First-principles data

When C6H2F4O2 (P21/c) (+3% biaxial strain in the (010) plane, other dimensions held) is calculated with r2SCAN+D3(BJ), the mean distance to the nearest neighbour is 1.239 Å, the shortest distance from F to its first shell of neighbours is 1.338 Å and the longest distance from F to its first shell of neighbours is 1.341 Å.